Simulation summary

Te substituting for Se (site 2 of 5) in a sheet of W2Mo3Se10 (1 in 20) was studied in TASK (remark: doubtful), where its EA equals 3.48 eV.
an Al2MoO6(001) slab (P42/mnm) (slab thickness = 17.1 Å) was studied in GGA-PBEsol, where its EA equals 4.15 eV.